Calculated properties

AlSnTe₃ in #162, +2% (0001) biaxial strain by r2SCAN+rVV10 => strain energy 8.542 meV atom⁻¹, half-trace of the in-plane stress tensor (compression negative) 2.042 GPa
Pb₅S₂Se₂Te in #160, +2% uniaxial deformation along [0001], cell otherwise fixed by PBEsol => strain energy 2.646 meV atom⁻¹, σ_uniaxial (tensile > 0) 1.491 GPa
2H-S₂W in #194, shear strain of +2.25% between the [0001] and [11̄00] directions by rVV10 => strain energy 0.419 meV atom⁻¹, shear stress τ 0.311 GPa
BaO₆Ta₂ in #162, +1.6% (0001) biaxial strain by r2SCAN => strain energy 6.967 meV atom⁻¹, half-trace of the in-plane stress tensor (compression negative) 4.602 GPa
Ag₃Ti in #194, -1% (0001) biaxial strain by r2SCAN (remark: doubtful) => strain energy 2.487 meV atom⁻¹, half-trace of the in-plane stress tensor (compression negative) -2.297 GPa
AlPt₃ in #221, -2.4% (001) biaxial strain by HSE06 (remark: doubtful) => strain energy 20.14 meV atom⁻¹
Ge₂PbSi₈Sn in #1, -1.2% (010) biaxial strain by r2SCAN => strain energy 3.530 meV atom⁻¹, half-trace of the in-plane stress tensor (compression negative) -2.084 GPa
MgN₂Zr in #166, -3% biaxial strain parallel to (0001), zero out-of-plane strain by r2SCAN+rVV10 => strain energy 38.80 meV atom⁻¹, half-trace of the in-plane stress tensor (compression negative) -19.03 GPa